According to HSE, CaNi3Al2 [P6/mmm] (at 8 GPa) (remark: doubtful) has a density of states N(E) averaged over approximately EF ± 0.2 eV of 0.222 states/eV per atom.